Calculated properties

crystal & symmetry & system & method & calculated highest occupied to lowest unoccupied eigenvalue gap [eV] \\
\hline
cubic Br$_{6}$Cs$_{2}$U & Fm$\bar{3}$m & Ta substitutional on U, 1 in 4 & Hartree-Fock & 9.559 \\
InS$_{6}$Sc$_{3}$ & R3, #146 & Sb atom occupying a S lattice site (Sb$_{\mathrm{S}}$) (site 2 of 2), 1-in-24 replacement & LDA & 0.224 \\